Task: estimate the r²SCAN+rVV10 result for NbTa2W3 (Pm) (remark: doubtful: it includes the strain energy of another functional's geometry).
Answer: energy of mixing from NbW and TaW in the Amm2 structure -10.13 meV/atom